Calculations on TiS on AlGaN2(0001) with r2SCAN yield a γ_int of -0.08 J m⁻².